With DFT (r2SCAN), we obtain for Hf6 Mn1 P2 (P-62m) a largest magnetic moment from the spin density integrated over an atomic sphere of 2.36 μB.
Calculations on Ni12 P7 U2 (P-6) with DFT (r2SCAN) yield a D(EF) of 0.69 per eV per atom.
Calculations on In1 Mg2 Y1 (F-43m) with DFT (r2SCAN) yield an unscreened Drude plasma frequency ħω_p of 3.35 eV, a lowest-energy plasmon of 11.63 eV, a solar absorptance of an opaque sample of 38 %, a visible transmittance T_vis at a film thickness of 10 nm of 14 % and a mean imaginary dielectric constant ε₂ due to interband transitions at wavelengths of 800 to 2500 nm of 47.
With DFT (r2SCAN), we obtain for Co4 Ga9 Ti11 (Cmmm) a net magnetization of 0.06 μB/atom.
With DFT (r2SCAN), we obtain for Pt1 Y4 Zn3 (P4/mmm) a density of states at the Fermi level with spin-orbit coupling of 0.70 per eV per atom and a binding energy per atom relative to free atoms (SOC included) of 3.85 eV atom⁻¹.
Calculations on Cl2 Hf1 O6 P2 (P-3m1) with r2SCAN+rVV10 yield a DOS effective mass md* of the conduction band of 2.6 m_0, an effective density of states at the conduction band edge at 300 K of 1.1e+20 cm⁻³, a gap to the next-higher conduction band of 0.50 eV, a hole mass of 7.7 m_0, a hole density-of-states effective mass of 14 m_0 and an effective DOS Nv (T = 300 K) of 1.3e+21 cm⁻³.
With DFT (r2SCAN), we obtain for Ba3Ca2Au2 (C2/m) a formation energy from the elements of -0.49 eV atom⁻¹.
With r2SCAN+U, we obtain for manganese(II) metasilicate clinopyroxene a DOS effective mass md* of the conduction band of 0.45 m_0, an effective density of states at the conduction band edge at 300 K of 7.7e+18 cm⁻³, an E(next same-spin CB) − E(lowest CB) of 1.17 eV, a hole mass of 23 m_0, a hole density-of-states effective mass of 14 m_0 and an effective DOS Nv (T = 300 K) of 1.3e+21 cm⁻³.
With DFT (r2SCAN), we obtain for K3TmV2O8 (P-3m1) (remark: 4f levels left out) a hydrostatic pressure coefficient of the energy gap of 8.5 meV/GPa, a theoretical band gap volume deformation potential of -0.43 eV, a theoretical logarithmic volume derivative of the minimum direct bandgap of -0.42 eV and a bulk modulus (K) of 50.7 GPa.
Calculations on Cl8 K1 Np1 Zn2 (R-3) with r2SCAN+U yield a μ0M of 0.14 T.
Calculations on C₁₂H₉BrN₄O (P-1) with r2SCAN+rVV10 yield an EFG Vzz (O) of -14.8 ×10²¹ V/m², a (Vxx − Vyy)/Vzz at the O site of 0.25, an absolute value of the nuclear quadrupole coupling constant of oxygen of 9.17 MHz, a highest O NQR frequency of 2.72 MHz, an EFG Vzz (Br) of 73.5 ×10²¹ V/m² and a (Vxx − Vyy)/Vzz at the Br site of 0.08.
Calculations on Sc5HfPd4 (P4/mmm) with DFT (r2SCAN) yield a dNN(Sc–Pd) of 2.83 Å and a dNN(Sc–Hf) of 3.18 Å.
Calculations on ordered Sr₀.₅Ca₀.₅ (P4/mmm) with DFT (r2SCAN) yield a modulus of rigidity of 6.6 GPa, a Young's modulus of 17.1 GPa, a Poisson coefficient of 0.30, a ρ_calc of 2.14 g/cm³, a bulk modulus (K) of 14.4 GPa and a universal anisotropy of 2.8.
Calculations on Ba2 Cs1 F11 Fe2 (I4/mmm) with r2SCAN+U yield a V/N of 17.4 Å3/atom.
With DFT (r2SCAN), we obtain for Ir1 Pt1 Rh2 (Pmmm) an unscreened Drude plasma frequency ħω_p of 7.96 eV, a minimum unscreened plasma energy over polarizations of 7.20 eV, a plasmonic figure of merit −ε′/ε″ at 633 nm of 1.0, a solar absorptance of an opaque sample of 17 %, a visible transmittance T_vis at a film thickness of 10 nm of 10 % and a hyperbolic bandwidth of 0.00 eV.
With r2SCAN+rVV10, we obtain for Ac1 Br6 K1 Na2 (R3) a DOS effective mass md* of the conduction band of 0.38 m_0, an effective density of states at the conduction band edge at 300 K of 5.8e+18 cm⁻³, a gap to the next-higher conduction band of 0.55 eV, a hole mass of 15 m_0, a hole density-of-states effective mass of 17 m_0 and an effective DOS Nv (T = 300 K) of 1.8e+21 cm⁻³.